DFT results

Within harmonic transition-state theory on RPBE//rev-vdW-DF2, cyclo[C(CHCH)CH(O)CHCHCHCH]* + * → cyclo[C(CHC)CH(O)CHCHCHCH]* + H* over Ru(10-11) is found to have a lg(k_fwd/s⁻¹) at 200 °C of 9.5, a lg(k_fwd/s⁻¹) at 300 °C of 10.2, a lg(k_fwd/s⁻¹) at 400 °C of 10.7 and a log10 of the reverse rate coefficient in s⁻¹ per surface site at 300 °C, for unit coverages of the reacting species of 5.7.

the surface reaction Si(CH3)3(OC(CH3)(CHC(CH3)(O)))(ads) → acac(ads) + Si(CH3)3(ads) on Mo(110) (acac: acetylacetonate) was studied in harmonic transition-state theory on optB88-vdW//rev-vdW-DF2 (remark: the same calculation in rev-vdW-DF2 missed its lab check on barriers; it probably has a faster way to split), where its lg(k_fwd/s⁻¹) at 200 °C equals 4.6, its lg(k_fwd/s⁻¹) at 300 °C equals 5.8, its lg(k_fwd/s⁻¹) at 400 °C equals 6.7, its log10 of the reverse rate coefficient in s⁻¹ per surface site at 300 °C, for unit coverages of the reacting species equals 1.5 and its log10 of the reaction probability per incident gas molecule at 300 °C equals 0.0.